Calculated properties

NbBC in #187 / HISS / density of states within about 0.4 eV of the Fermi level: 0.269 states/eV per atom
Fe-Pt-Ni compound Fe5Pt4Ni in #47, (110) face, 4.3 Å film / DFT-HSE06 / work function: 4.57 eV
MoNb3ZrHfN6 in #38 / HSE03 / density of states within about 0.4 eV of the Fermi level: 0.285 states/eV per atom
Ru-Ni-Al compound Ru3NiAl6 in #38, (010) face, 4.3 Å film / DFT-HSE06 (remark: doubtful: it includes the strain energy of another functional's geometry) / surface energy: 2.09 J/m²
zirconium niobium sulfide (Zr3NbS8) in #166, isolated sheet, 1 layer / HSE12s / density of states within about 0.2 eV of the Fermi level: 0.394 states/eV per atom
La-Au-Ga compound La2AuGa7 in #115, copper dopant on a gold site, 1 in 4 / DFT-r2SCAN / substitution energy: 0.56 eV
Rh6SrSb3As in #187 / DFT-PBEsol / density of states within about 0.4 eV of the Fermi level: 0.466 states/eV per atom
cubic Cr2CuO4, nickel dopant on a chromium site, 12.5% Ni / r2SCAN+rVV10 (remark: doubtful) / density of states within about 0.4 eV of the Fermi level: 0.439 states/eV per atom / spin polarisation near the Fermi level: 99.66 % / net spin moment of the cell: 18 μB / largest spin moment on one atom: 2.425 μB
Ti2STe3 in #6 / rMS-RPBEl (remark: doubtful: it includes the strain energy of another functional's geometry) / energy of formation: -0.86 eV per atom
cubic BaSnO3 in Pm-3m, Mg substituting for Sn, 1 in 8 / r2SCAN+rVV10 / net spin moment of the cell: 1.984 μB / largest spin moment on one atom: 0.195 μB
Hg3Mg2Te3SSe in #20 / DFT-PBEsol / energy of mixing from Mg2Hg3S4Se and Mg2Hg3Te4Se in the I-4m2 structure: 40.67 meV/atom
Sb2SSeTe, sheet / DFT-r2SCAN / ionization potential: 5.17 eV
calcium vanadium oxide (CaV2O5) in #59 / DFT-HSE06 (remark: not the ground state) / calculated widest gap near the Fermi level: 3.116 eV / calculated gap between filled and empty levels: 3.116 eV / largest spin moment on one atom: 0.777 μB
RuCo2Al in Fm-3m, (110) surface, 4.1 Å film / TASK / net moment: 1.19 μB per atom
yttrium silver selenide (YAgSe2) in #19, (001) face, 20.4 Å film / HSE03 / electron affinity: 4.32 eV
half-Heusler IrTiAs in #216 / MACE-MPA-0 (machine-learned potential) / lowest optical phonon at the zone centre (negative if imaginary): 171.0 cm⁻¹
W-Pt-Cu compound WPt3Cu2 in #123 / DFT (LDA) / volume: 13.5 Å³ per atom
CaH4SeO6 in #15 / TPSS / energy of formation: -1.29 eV per atom [measured: formation enthalpy = -407.9 kcal/mol (298 K)]
Sc6ZnAl5 in Cmmm, (010) surface, 21.2 Å film / DFT-HSE06 (remark: doubtful: it includes the strain energy of another functional's geometry) / surface energy: 1.38 J/m²
tetragonal YC2 in I4/mmm, F substituting for C, 1 in 16 / DFT-r2SCAN / density of states within about 0.4 eV of the Fermi level: 0.234 states/eV per atom
Rh-Ga compound Rh2Ga5 in #2, neutral interstitial boron atom, 28-atom cell / DFT-r2SCAN / largest shift of a host atom: 1.393 Å
MnGa4 in R-3m, Hf substituting for Mn, 1 in 6 / DFT-r2SCAN / density of states within about 0.4 eV of the Fermi level: 0.226 states/eV per atom / spin polarisation near the Fermi level: 9.55 % / net spin moment of the cell: 1.256 μB / largest spin moment on one atom: 1.593 μB
vanadium tungsten silicide (VW2Si6) in #21 / DFT-r2SCAN / density of states within about 0.2 eV of the Fermi level: 0.262 states/eV per atom
Ni-Au compound NiAu3 in #123, (110) face, 10.2 Å film / DFT (LDA) (remark: doubtful: it includes the strain energy of another functional's geometry) / surface energy: 1.62 J/m²